ZrGe (Pnma) | the RPA on formation and cohesion (on r2SCAN's orbitals) | atomisation energy per atom within the random phase approximation (RPA): 5.77 eV atom⁻¹
Bi3SbS6 (P21/m) | HSE06 | calculated band gap E_g: 1.53 eV
Ca2O7Ru2 (No. 227) | HSE06 | calculated minimum vertical gap between the valence and conduction bands: 0.93 eV | mass density: 4.98 g cm⁻³ | ΔE vs. competing phases: 22 meV per atom
In2BiP (I-42d) | G0W0 from HSE06 with spin-orbit coupling | signed inversion gap at the G0W0 level (negative when bands are inverted): -0.57 eV | G0W0 class margin: 0.18 eV